Calculated properties

Calculations on tetrakis(dimethylamido)hafnium adsorbed on a full inhibitor layer of aniline (bound by aniline → C6H6N* + ½ H2; 3.5 per nm²), less one molecule per cell, on W(110), with half a layer of O in threefold hollows (2×1) (1.70 nm² cell, gas at 10 Pa) with transition-state theory on r2SCAN+rVV10 (remark: not checked against measurements; with estimated vibrations) yield a log10(equilibrium coverage) of the molecularly adsorbed species at 250 °C, as a fraction of sites and with reactions neglected of -5.2.

Calculations on tetrakis(dimethylamido)hafnium adsorbed on a full inhibitor layer of benzotriazole (bound by benzotriazole + OH* → C6H4N3* + H2O; 4.2 per nm²), less one molecule per cell, on amorphous HfO2 with 6.7 OH per nm² (1.19 nm² cell, gas at 10 Pa) with transition-state theory on optB88-vdW//r2SCAN+rVV10 (remark: not checked against measurements; one patch of a glass that a learned potential made; with estimated vibrations) yield a log10(equilibrium coverage) of the molecularly adsorbed species at 250 °C, as a fraction of sites and with reactions neglected of -6.0.

Calculations on MoCl5 adsorbed on a full inhibitor layer of isopropanol (bound by iPrOH → C3H7O* + ½ H2; 5.0 per nm²), less one molecule per cell, on bare TiN(100) (1.78 nm² cell, gas at 10 Pa) with transition-state theory on optB88-vdW//r2SCAN+rVV10 (remark: not checked against measurements; with estimated vibrations) yield a log10(equilibrium coverage) of the molecularly adsorbed species at 400 °C, as a fraction of sites and with reactions neglected of 0.0.

With transition-state theory on optB88-vdW//r2SCAN+rVV10, we obtain for bis(ethylcyclopentadienyl)ruthenium adsorbed on a full inhibitor layer of benzoic acid (bound by PhCOOH + OH* → C7H5O2* + H2O; 3.4 per nm²), less one molecule per cell, on amorphous SiO2 with 4.1 OH/nm² (at a gas pressure of 10 Pa, in a 1.45 nm² simulation cell) (remark: not checked against measurements; one patch of a glass that a learned potential made; the slab has a lower form; with estimated vibrations) a log10(equilibrium coverage) of the molecularly adsorbed species at 250 °C, as a fraction of sites and with reactions neglected of -0.2.